compound; case; theory; remark; quadrupole coupling C_Q of ⁶⁷Zn [MHz]
low-density a-InGaZnO₄ model with ρ = 5.53 g·cm⁻³; "Zn atom (bonded to 5 O; 3.89 Å from the defect) at an O vacancy (charge 0; the missing O was bonded to 2 In, 1 Ga and 1 Zn; nearest metals Zn at 1.5 Å, Ga at 1.6 Å, In at 2.3 Å, In at 2.6 Å and Zn at 3.8 Å)"; LAK on r²SCAN geometries; "such values missed their lab check; a learned potential made the glass"; -19.6